Simulation summary

amorphous Al2O3 with 7.2 OH per nm², reaction AlMe3 → AlMe2* + Me* (AlMe3 = trimethylaluminium), 1.11 nm² cell / ωB97M-V//r2SCAN+rVV10 (remark: not checked against measurements; one patch of a glass that a learned potential made; other bonds change too; the slab has a lower form) / reaction energy from the separated reactants to the adsorbed products, with the surface annealed: -2.06 eV
Zr at the Σ7 (321)[-111] STGB of bcc Mo, one solute per 0.93 nm² of boundary area / RPBE (remark: only its sign in r2SCAN was checked against measurements) / change in ideal work of separation per segregant atom, Rice-Wang thermodynamic model, segregant at its most favourable site on either fracture surface (negative if embrittling): -0.03 eV
a 2-atom Co cluster on chlorinated monoclinic HfO2(-111), with 2.3 terminal Cl and 6.9 bridging Cl per nm², lowest form found, including any reaction with the surface / r2SCAN+rVV10 (remark: this method missed its lab check; it reacts with the surface, and a lower structure may well be missing) / energy gain per atom on clustering of isolated adatoms (positive if clustering is favorable): 0.50 eV / binding energy per atom relative to free atoms (positive = bound): 2.97 eV
reaction Al(CH3CH(CH2)CH3)(N(CH3)2)* → Al(N(CH3)2)* + CH3CH(CH2)CH3* on Al/Sc-terminated Al3Sc(111) / rev-vdW-DF2 (remark: this method missed its lab check; the barrier may be too low, as DFT didn't follow the whole path) / forward activation barrier from the adsorbed reactant: 1.40 eV
gas-phase dissociative ionization e⁻ + RuCp → Ru⁺ + Cp + 2 e⁻ / CCSD(T)//ωB97X-D3(BJ) (remark: not checked against measurements; a large triples correction; an atom's spin-orbit lowering may be too small) / 0 K thermochemical limit for the reaction: 10.62 eV
bare TiN(100), Cl atom (bonded to Ta, and to Ti of the surface; one of 4 alike) of intact adsorbed TaCl5, coverage 0.86 per nm² / r2SCAN ΔSCF on r2SCAN+rVV10 geometries (remark: not checked against measurements) / Cl 2p3/2 binding energy plus the adsorbate-free surface's work function, minus the 2p3/2 binding energy of Cl bonded to Ta in gaseous TaCl₅ at 2.32 Å from its heavy neighbor: -3.53 eV / initial-state part of the Cl 2p3/2 shift (relative to Cl bonded to Ta in gaseous TaCl5, 2.32 Å from its heavy neighbour, after adding the adsorbate-free surface's work function): -1.42 eV / final-state (screening) part of the Cl 2p3/2 shift (relative to Cl bonded to Ta in gaseous TaCl5, 2.32 Å from its heavy neighbour, after adding the adsorbate-free surface's work function): -2.11 eV
gas-phase reaction Sb(NHtBu)3 → Sb(NHtBu)2 + NHtBu / a collision-limit estimate on ωB97M-V//PBE0-D3(BJ) (remark: not checked against measurements) / maximum possible log10 k∞ at 200 °C, k∞ in s⁻¹: -7.9 / maximum possible log10 k∞ at 300 °C, k∞ in s⁻¹: -2.9 / maximum possible log10 k∞ at 400 °C, k∞ in s⁻¹: 0.7
pristine Al(111), C atom (bonded to 3 H and C) of intact adsorbed EtSH, at a coverage of 0.91/nm² / r2SCAN on r2SCAN+rVV10 geometries (remark: the hole is probably overscreened in this small cell) / Bader charge on C in the core-hole state, including the charge of the hole: -1.11 e / Bader electron gain ΔN of the adsorbate in response to core ionization (overestimates the transferred charge): 0.42
single F-for-O substitution in an amorphous InGaZnO₄ model obtained by cooling at 3 K ps⁻¹, parent site O, CN = 3: Ga 1.84 Å, In 2.06 Å, In 2.12 Å, Fermi level: CBM, references: ½F₂, ½O₂ / r2SCAN (remark: a learned potential made the glass; not checked against measurements; one site in one model) / E_form, charge state +1: -0.81 eV
GaN (gallium nitride), substitutional Cr impurity at the Ga site, total spin moment of 2 μB in the +1 charge state and 3 μB in the 0 charge state / HISS / mass-weighted lattice relaxation ΔQ between the +1 and 0 charge states: 1.33 amu^½ Å / max. atomic displacement, +1/0: 0.15 Å
amorphous In-Ga-Zn oxide (In:Ga:Zn = 5:1:6), O vacancy holding one H (charge 0; as H on metal; the missing O was bonded to 2 In and 2 Zn; nearest metals In at 2.0 Å, Zn at 2.0 Å, In at 2.2 Å, Zn at 2.7 Å and Ga at 3.6 Å) / HSE06 on r2SCAN geometries (remark: not checked against measurements; a learned potential made the glass; this form is never the stable one in HSE06) / standard deviation σ of the entire In, Ga and H hyperfine pattern in ESR: 497.3 mT / rms EPR linewidth ΔB_rms (whole pattern, In, Ga and H hyperfine structure, top-contributing nucleus left out): 12.8 mT / spin-density participation ratio normalised to a cell of about 160 atoms: 0.026
silanol-terminated SiO₂ (α-cristobalite, (101) face) with 4.9 single ≡Si–OH sites per nm², N atom (in C8H19MoN2O; bonded to C and Mo) of the adsorbed product of the step O-Mo(NtBu)2(NMe2)* + H2O → O-Mo(NtBu)2(OH)* + HNMe2 (earlier: Mo(NtBu)2(NMe2)2 binds at O-H and loses NMe2 as HNMe2), at a coverage of 0.61/nm² / r2SCAN on r2SCAN+rVV10 geometries (remark: the product may have lower forms) / Bader atomic charge q(N) in the electronic ground state: -1.11 e / Bader charge on N in the core-hole state, including the charge of the hole: -1.03 e / Bader electron gain ΔN of the adsorbate in response to core ionization (overestimates the transferred charge): 0.18
gas-phase dissociative ionization e⁻ + Hf(CH2SiMe3)Cl3 → Hf(CH2SiMe3)Cl2 + Cl⁺ + 2 e⁻ / r2SCAN-D4//ωB97X-D3(BJ) (remark: not checked against measurements) / 0 K thermochemical limit for the reaction: 18.43 eV
RuCp2 adsorbed on bare Cu2O(111), non-dissociative adsorption, θ = 0.81 nm⁻² / r2SCAN+rVV10 / E_def,surf: 0.38 eV / distortion energy of the adsorbate, E_dist,ads: 0.11 eV / interaction energy of the deformed adsorbate and surface: -1.68 eV / non-local van der Waals contribution to the adsorption energy: -0.50 eV
amorphous In-Ga-Zn oxide (In:Ga:Zn = 1:3:2), O atom (bonded to 2 In and 1 Ga; to 3 In and 1 Ga without the defect; 3.34 Å from the defect) at interstitial H (charge -1; as a hydroxyl; nearest metals Zn at 2.4 Å, In at 2.7 Å, In at 2.8 Å, Ga at 2.8 Å and Ga at 3.0 Å) / r2SCAN (remark: such values missed their lab check; a learned potential made the glass; it may ionize in a larger cell; metals trap two of the electrons, and in HSE06 such forms are almost never as stable as charge +1) / ¹⁷O quadrupolar coupling constant C_Q: 4.58 MHz / quadrupolar asymmetry: 0.74
2×1-reconstructed Si(001) with all other surface sites terminated by H, reaction SnH2* → Sn* + H2(g) (elimination from an adsorbed fragment; the group's H leaves with one of its own H atoms) bridging neighbouring atoms of two dimers in one row (Si and Si), computational cell spanning 2.36 nm^2 / rev-vdW-DF2//r2SCAN+rVV10 (remark: not checked against measurements) / activation energy Ea: 1.42 eV / reverse barrier from the adsorbed products: 1.07 eV